We ran PBEsol on Mo1 Ta1 (space group Amm2) and found that its EPC constant λ is 0.326 and its electron MFP at room temperature is 11.21 nm.